## Cu2 Hf1 S1 Se2 (C2/m), +1.2% uniaxial strain along [010]
r²SCAN results
computed E$_{gap}$: 0.9 eV

## ScTaBi (I4/mmm)
optPBE-vdW results
computed E$_{gap}$: 0.0 eV

## S1 Te5 Zr3 (P3m1)
LDA results
computed E$_{gap}$: 0.0 eV

## Cs4 Mg2 Si1 Sn1 (Amm2)
HSE results
computed E$_{gap}$: 0.7 eV

## Ag2TiS3 (Cmc21)
Hartree-Fock results
computed E$_{gap}$: 8.0 eV

## CrZrN2 (C2/m), spins parallel
SOGGA results
computed E$_{gap}$: 0.0 eV

## SrCaFeN2 (C2/m), -1.5% uniaxial strain along [100]
HSE results
computed E$_{gap}$: 2.1 eV

## C$_{28}$H$_{16}$S$_2$ (P2$_1$/c), at 6 GPa
HISS results
computed E$_{gap}$: 2.2 eV

## α-molybdenum diboride (P6/mmm), +0.5% uniaxial strain along [1-100]
HSE results
computed E$_{gap}$: 0.0 eV
expt.: unstrained MoB2 (hexagonal, P6/mmm): band gap 0 eV (metallic, no gap)

## Cl6 Mn1 Na2 Zn1 (R3)
DD-r2SCANH results
computed E$_{gap}$: 5.7 eV

## Al3 Pd7 (C2/m)
GGA-PBEsol results
computed E$_{gap}$: 0.0 eV

## Ba1 O3 Sr3 (Imm2), -0.5% biaxial strain in the (001) plane
PBE0 results
computed E$_{gap}$: 1.2 eV

## wurtzite-stannite Cu$_2$HgSiS$_4$
HSE results
computed E$_{gap}$: 1.7 eV

## Br6 Ca1 Ti1 (R$\bar{3}$)
HSE results
computed E$_{gap}$: 2.4 eV

## CuBiSb (I4mm), on the lattice of CuInSb
HSE06+D3(BJ) results
computed E$_{gap}$: 0.0 eV

## Pd2 Y1 Zn3 (P6/mmm)
WC results
computed E$_{gap}$: 0.0 eV

## Cd3HgSeS3 (Imm2)
TASK results
computed E$_{gap}$: 1.6 eV

## B2 La1 Ru3 (P6/mmm)
HSE results
computed E$_{gap}$: 0.0 eV

## I6 In1 K2 Sc1 (R3)
r²SCAN results
computed E$_{gap}$: 2.1 eV

## Pb3 S1 Se1 Sn1 Te2 (Pmm2), Pmm2 order with 46% unlike pairs
HSE results
remark: doubtful: the cell's symmetry or starting geometry may have kept it from a lower structure
computed E$_{gap}$: 0.5 eV

## Ba2 F12 Hf1 Zr1 (C222), +1.5% biaxial strain in the (100) plane
HSE results
computed E$_{gap}$: 8.7 eV

## Br1 C1 Cl1 Y2 (P1)
N12-SX results
computed E$_{gap}$: 1.6 eV

## Ca3Ag2Ga (P4/mmm), -2% biaxial strain in the (100) plane
r²SCAN results
computed E$_{gap}$: 0.0 eV

## zirconium monogermanide (Pnma), -1.5% biaxial strain in the (001) plane
GGA-PBEsol results
computed E$_{gap}$: 0.0 eV
expt.: unstrained ZrGe (Pnma): band gap 0 eV (metallic, no gap)